First-principles data

formula  system  functional  remark  reaction energy of putting back the most weakly held molecule [eV]
methylated a-SiO2 (SiOCH model) with 2.8 Si-CH3 and 1.4 OH per nm²  full inhibitor layer of aniline (bound by aniline → C6H6N* + H*, opening a bond of the surface), 1.45 nm² cell, 4.1 molecules per nm²  optB88-vdW//r2SCAN+rVV10  r2SCAN+rVV10 missed its lab check on layers' densities and losses; one patch of a glass that a learned potential made; sensitive to the site; the layer with a gap isn't in its best packing; the slab may have a lower form; this layer may not form  -0.75
model of the native oxide film on cobalt, wurtzite CoO(0001) with bridging OH at a surface density of 5.7 nm⁻²  full inhibitor layer of aniline (bound by aniline + OH* → C6H6N* + H2O), 1.40 nm² cell, 3.6 molecules per nm²  HSE06-D3(BJ)//r2SCAN+rVV10  r2SCAN+rVV10 missed its lab check on layers' densities and losses; the layer with a gap isn't in its best packing  -0.17